Computed values

monoclinic (P21/c) Hf0.5Zr0.5O2 with Gd on 6.25% of the cation sites, Si on 3.12% of the cation sites and compensating vacancies on 1.56% of the O sites, stress-free, one quasi-random Zr15Hf14Gd2SiO63 cell
functional: r2SCAN meta-GGA
remark: not checked against measurements
energy relative to the polar orthorhombic Pca2_1 phase: -40.6 meV per formula unit

amorphous Al$_{2}$O$_{3}$ with 7.2 OH per 100 Å² of surface, reaction O-H* + WF6 → O-WF5* + HF at a full inhibitor layer of (dimethylamino)trimethylsilane (bound by SiMe3(NMe2) + H* → SiC3H9* + C2H7N; 2.7 per nm²), slab cell with a surface area of 1.11 nm²
functional: rev-vdW-DF2//r2SCAN+rVV10
remark: not checked against measurements; one patch of a glass that a learned potential made; the slab has a lower form
activation barrier relative to the adsorbed state: 1.48 eV